Crystal & Method & Remark & Work of separation [J/m^2] \\
\hline
Cu (111) [Fm$\bar{3}$m]/CaCd$_{2}$P$_{2}$ (0001) [P$\bar{3}$m1] & r2SCAN+rVV10 & this method failed a lab check: work of separation & 1.43 \\